With ωB97X-D3(BJ), we obtain for gaseous HfCl4(thf)⁻ (doublet, anion of: tetrachloro(tetrahydrofuran)hafnium) a maximum Cl-Hf-O angle of 158 degrees.